Calculated properties

compound; symmetry; system; functional; average DOS within approximately ±0.4 eV of the Fermi level [states/eV per atom]
Ta8W; I4/mmm; neutral O interstitial, 27-atom cell; optPBE-vdW; 1.016